When Ag2SiTe3 (Imm2) (-1.5% uniaxial strain along [100]) is calculated with r2SCAN meta-GGA, the cell volume per atom is 30.3 Å^3/atom.

We ran RPA@r2SCAN on GaB2NSb2 (P3m1) and found that its formation energy from the elements is 0.12 eV per atom.